At the PBEsol+DMFT level, O1-NiO2 [P-3m1] shows a calculated E_gap of 1.2 eV.
At the HSE06+D3 level, zirconium tungstate [P-3m1] shows a density of 5.261 g/cm^3, an average nearest-neighbor distance of 1.792 Å and an average distance d_avg from W to the 4 nearest atoms of 1.775 Å. Experimentally, ZrW2O8 (P213) has a density of 5.08 g/cm³.
At the DFT-PBEsol level, Sr2Sb5As [Cm] shows a volume of 31 Å³/atom.
At the r2SCAN+SOC level, Au1 Sn1 Zr6 [Pm-3] shows a calculated E_gap of 0.0 eV.
According to PET-OMAD-S (machine-learned potential), B1 In3 P4 [P-4m2] has a volume of 21 Å³/atom.
At the DFT-r2SCAN level, O8 Sr6 Zr1 [Fm-3m] (ε_[111] = +4.5%, uniaxial) shows a volume of 18 Å³/atom.
According to vdW-DF3-opt1, In3 N2 P1 [P31m] (remark: doubtful: it includes the strain energy of another functional's geometry) has a heat of formation of 0.0 eV/atom.
At the DFT-r2SCAN level, WC-type osmium monoboride shows a volume of 10 Å³/atom.